{"compound": "GaLaCaGe", "space_group": "#38", "method": "DFT (r2SCAN)", "electrons per atom (filled shells, La 5d)": 2.2, "band centre from the Fermi level (filled shells, La 5d) [eV]": -1.90, "electrons per atom (filled shells, La 4f)": 0.1, "band centre from the Fermi level (filled shells, La 4f) [eV]": -1.47, "electrons per atom (filled shells, Ga 4s)": 1.3, "band centre from the Fermi level (filled shells, Ga 4s) [eV]": -5.93}
{"compound": "AgMnP2O8", "space_group": "#12", "method": "r2SCAN+U", "electrons per atom (filled shells, Ag 4d)": 9.4, "band centre from the valence band top (filled shells, Ag 4d) [eV]": -2.63, "electrons per atom (filled shells, Mn 3d)": 4.8, "band centre from the valence band top (filled shells, Mn 3d) [eV]": -4.71, "electrons per atom (filled shells, P 3p)": 1.0, "band centre from the valence band top (filled shells, P 3p) [eV]": -5.59}